Calculated properties

| Formula | Symmetry | Case | Theory | Remark | Result |
|---|---|---|---|---|---|
| monoclinic O2Zr | - | W(i) center, under the most favorable growth conditions for the defect | r2SCAN with HSE06 band edges | further charges may be stable | formation energy at the VBM for charge state +6 -10.14 eV; formation energy at the VBM for charge state +5 -8.83 eV; formation energy at the VBM for charge state +4 -6.78 eV; formation energy at the VBM for charge state +3 -4.17 eV; formation energy at the VBM for charge state +2 -1.09 eV; formation energy at the VBM for charge state +1 2.56 eV |
| orthorhombic CaTiO3(001) deposited on CdSb-type ZnAs(010) | - | - | r2SCAN+rVV10 with HSE06 band edges | - | VBO (CaTiO3 relative to ZnAs) -3.20 eV; CBO (CaTiO3 relative to ZnAs) -0.18 eV |
| O9ScSn2Sr3 | P-3m1, trigonal | - | r²SCAN | - | Curie temperature (Tc) 56 K; magnon stiffness constant D 236 meV Å²; magnetic exchange stiffness (A_ex) 0.44 pJ/m |
| F4MoN2 | P-1, triclinic | - | r2SCAN+U+rVV10 shifted to the HSE06 gap | - | direct optical absorption onset E_onset at 10 μm⁻¹ 5.34 eV |
| double perovskite Ba2NbO6Tm | - | V(Nb) center, under the most favorable growth conditions for the defect | r2SCAN with HSE06 band edges | - | formation energy at the VBM for charge state +3 1.83 eV; formation energy at the VBM for charge state +2 3.50 eV; formation energy at the VBM for charge state +1 5.16 eV; formation energy at the VBM for charge state -1 8.00 eV |
| CuInMg2S4 | I-42m, tetragonal | - | GW (G0W0 from r2SCAN) | - | theoretical energy gap 2.58 eV |
| CoGaIrNb | F-43m, cubic | - | r²SCAN | - | molecular-field ordering temperature 243 K; asymptotic Curie temperature 243 K; energy span of the magnon dispersion 76 meV; magnon stiffness constant D 284 meV Å²; magnetic exchange stiffness (A_ex) 3.9 pJ/m |
| CoMo2Pt | Pmmm, orthorhombic | - | r²SCAN | - | Co-site V_zz -0.95 ×10²¹ V/m²; EFG asymmetry parameter η at the Co site 1; Pt-site V_zz 5.41 ×10²¹ V/m²; EFG asymmetry parameter η at the Pt site 0.63 |